| Compound | Space group | Method | net magnetization [μB per atom] |
|---|---|---|---|
| Ag$_{3}$Mg$_{2}$ | I4/mmm, No. 139 | r²SCAN | 0.00 |